Simulation summary

r2SCAN predicts that Al2Au2AgY in P-3m1, No. 164 has a resistivity times mean free path along worst axis of 17.5 ×10⁻¹⁶ Ω m².

r2SCAN predicts that Pt3TaY2Si4 in P-4m2, No. 115 has an electrons per atom (filled shells, Y 4d) of 2.1, a band centre from the Fermi level (filled shells, Y 4d) of -3.02 eV, an electrons per atom (filled shells, Ta 5d) of 4.1, a band centre from the Fermi level (filled shells, Ta 5d) of -2.58 eV, an electrons per atom (filled shells, Pt 5d) of 8.9 and a band centre from the Fermi level (filled shells, Pt 5d) of -4.74 eV.

r2SCAN predicts that YRhSn in P-62m has a wavelength (dip in reflectance) of 720 nm and a reflectance (dip in reflectance) of 44 %.

r2SCAN+U gives VBa2RbF8 in P2/m, No. 10 a magnetisation of 0.11 T.

r2SCAN gives Ni3Ta2Si in R-3m, No. 166 a volume of 12.8 Å³/atom.

r2SCAN gives Ti8C2N3 in C2/m, No. 12 a resistivity times mean free path along worst axis of 22.7 ×10⁻¹⁶ Ω m².

r2SCAN+rVV10 gives SnAlAg2Se4 in I-4, No. 82 a nearest neighbours (Al–Se) of 2.40 Å, a nearest neighbours (Ag–Se) of 2.63 Å and a nearest neighbours (Sn–Se) of 2.72 Å.

r2SCAN+rVV10 shifted to the HSE06 gap predicts that C7H5N5O3 in Pnma, No. 62 has a refractive index at 589 nm (along a) of 2.23, a refractive index at 589 nm (along b) of 1.50 and a refractive index at 589 nm (along c) of 3.05.

HSE06 predicts that VHfO4 in P2/c, No. 13 has a sizes of the largest moments within atomic spheres (V) of 0.78 μB.

r2SCAN+rVV10 predicts that GdTl3P2S8 in P21, No. 4 has a nearest neighbours (P–S) of 2.02 Å, a nearest neighbours (Gd–S) of 2.79 Å and a nearest neighbours (Tl–S) of 3.04 Å.

r2SCAN+rVV10 gives La4BiSb2Se in P2/m (remark: metallic, and in good metals electrons carry most of the heat) a bulk over shear modulus of 1.76, a longitudinal sound speed of 3.95 km/s, a transverse sound speed of 2.25 km/s, a mean sound speed of 2.50 km/s, a Debye temperature of 231 K and a minimum lattice thermal conductivity of 0.45 W/(m K).

r2SCAN gives CoPrGe2 in Cmcm, No. 63 (remark: metallic, and in good metals electrons carry most of the heat) a bulk over shear modulus of 1.82, a longitudinal sound speed of 4.68 km/s, a transverse sound speed of 2.63 km/s, a mean sound speed of 2.93 km/s, a Debye temperature of 328 K and a minimum lattice thermal conductivity of 0.78 W/(m K).

r2SCAN+rVV10 gives C3H8AgN5O2 in P21, No. 4 a formation energy of -0.25 eV/atom.

r2SCAN+U predicts that Cu3MoO5(SO4) in Pnma has a magnetic moment of 0.00 μB/atom.

r2SCAN gives ZnPd4Ba2Ge3 in P-4m2, No. 115 a volume of 21.0 Å³/atom.

r2SCAN+rVV10 gives C9H7NO2 in P21, No. 4 an electrons per atom (filled shells, N 2p) of 3.4 and a band centre from the valence band top (filled shells, N 2p) of -5.05 eV.